Computed values

trigonal MgBeZnTe3(11-20) surface (space group P3m1), 4.2 Å film / r²SCAN / valence band maximum below the vacuum level 5.9 eV
cubic TiTaMnIr (space group F-43m) / SevenNet-l3i5 (machine-learned potential) / bulk modulus B0 235 GPa
tetragonal BaAg2Sb2(110) surface (space group P4/nmm), 9.5 Å film / r²SCAN+SOC / work function 4.0 eV
monoclinic MgCd2S3 (space group Cm), neutral Cd vacancy (V_Cd) (site 2 of 4), 36-atom cell, from the pure elements / SOGGA (remark: doubtful) / ΔEf 4.2 eV